First-principles data

Calculations on RuHfI4Br2 (C2/m) with r2SCAN+D3(BJ) (remark: doubtful: the cell and its end members may not have kept one structure) yield a ΔH_mix relative to HfRuI6 (P-31m) and HfRuBr6 (P-31m) of 0.471 meV atom⁻¹.